crystal; symmetry; case; theory; remark; result
Ba₄FeTaO₈; #65; at 600 K; r2SCAN+U; -; "median mean free path of heat carriers 18 nm; median vg (heat carriers) 2.5 km s⁻¹; median lifetime of heat-carrying phonons 6.3 ps"
BaSi₂P₂; #105; electron carriers; r2SCAN+SOC; The undoped crystal's own electrons and holes change the coefficient by 10 μV/K or more up to 10¹⁸ per cm³ at 900 K, and the second set's often at heavier doping and lower temperature too. Those values hang on the gap, and on giving electrons and holes the same relaxation time. r2SCAN usually makes a gap too narrow. HSE06 gives these bands a gap of 1.33 eV; "thermoelectric power at 300 K and a carrier density of 1e+18 cm⁻³ -550 μV K⁻¹; thermoelectric power at 300 K and a carrier density of 1e+19 cm⁻³ -354 μV K⁻¹; thermoelectric power at 300 K and a carrier density of 1e+20 cm⁻³ -175 μV K⁻¹; thermoelectric power at 300 K and a carrier density of 1e+21 cm⁻³ -46 μV K⁻¹"
lacunar spinel GaTa₄Se₈; -; -; DFT (r2SCAN); "has imaginary modes; without LO-TO splitting"; highest optical phonon frequency at Γ 278 cm^-1
Sc₂Zr₈O₁₉; #115; -; DFT (r2SCAN); -; "NLO coefficient d_powder 0.69 pm/V; maximum SHG coefficient d for parallel pump and harmonic polarizations 0.95 pm/V; Miller's ratio 0.011 pm/V"
CdSiAsP; #9; holes; HSE06+SOC; -; "peak τ-scaled power factor σS²/τ at 300 K 21 ×10¹⁰ W/(m K² s); peak τ-scaled power factor σS²/τ at 600 K 47 ×10¹⁰ W/(m K² s); peak τ-scaled power factor σS²/τ at 900 K 63 ×10¹⁰ W/(m K² s)"
CaMg₆ZnO₈; #123; -; DFT (r2SCAN); -; "square root of the per-axis mean-square displacement (MSD) of Ca at 0 K 0.039 Å; square root of the per-axis mean-square displacement (MSD) of Mg at 0 K 0.049 Å; square root of the per-axis mean-square displacement (MSD) of Zn at 0 K 0.041 Å; square root of the per-axis mean-square displacement (MSD) of O at 0 K 0.054 Å"
pyrochlore Tm₂Mn₂O₇; -; at 300 K; r2SCAN+U; -; "upper cut-off frequency enclosing 50% of the integrated spectral thermal conductivity κ(ω) 64 cm^-1; upper cut-off frequency enclosing 90% of the integrated spectral thermal conductivity κ(ω) 289 cm^-1"
GdCrO4; I4122; -; r2SCAN+U and HSE06; -; "ε∞ 4.13; ionic dielectric constant 9.61; refraction index 2.03; Δn 0.216; reflectance in the transparent region below the gap 0.116; electronic polarizability 9.94 Å³ per formula unit"
Cs₃HSe₂O₈ phase III; -; -; hybrid DFT (HSE06); -; "ε∞ 2.47; refraction index 1.57; Δn 0.044; reflectance in the transparent region below the gap 0.049; electronic polarizability 21.4 Å³ per formula unit"
BaGd2Se4; Pnma; at 600 K; r2SCAN+rVV10; -; "upper cut-off frequency enclosing 50% of the integrated spectral thermal conductivity κ(ω) 39 cm^-1; upper cut-off frequency enclosing 90% of the integrated spectral thermal conductivity κ(ω) 94 cm^-1"
PrOBr; #129; -; r2SCAN+rVV10; -; "vibrational Helmholtz energy A_vib at 50 K 40 meV/atom; vibrational Helmholtz energy A_vib at 100 K 36 meV/atom; vibrational Helmholtz energy A_vib at 200 K 18 meV/atom; vibrational Helmholtz energy A_vib at 298 K -9 meV/atom; vibrational Helmholtz energy A_vib at 600 K -134 meV/atom; vibrational Helmholtz energy A_vib at 1000 K -359 meV/atom"
Y₆PdBr₁₀; #2; -; r2SCAN+rVV10; -; "square root of the per-axis mean-square displacement (MSD) of Y at 0 K 0.042 Å; square root of the per-axis mean-square displacement (MSD) of Pd at 0 K 0.036 Å; square root of the per-axis mean-square displacement (MSD) of Br at 0 K 0.053 Å"